elemental selenium (No. 5) | PBEsol | calculated bandgap energy: 0.4 eV; vs experiment: Se (P3121): band gap = 1.8 eV (298 K)